r2SCAN+rVV10 gives the etch step (*O)3Si(OH) + HF(g) + HF(g) → (*O)3SiF + HF(g) + H2O(g) (HF replacing OH, with a second HF as the proton's relay) on amorphous SiO2 with 4.1 OH per nm² (at a site where one Si atom starts bonded to O at 1.60, O at 1.63, O at 1.64, O at 1.64 Å, 1.45 nm² cell) (remark: one patch of a glass that a learned potential made; one site of one small amorphous model; the surface is metastable, as it has a lower form) a new Si–F bond length in the product of 1.57 angstrom.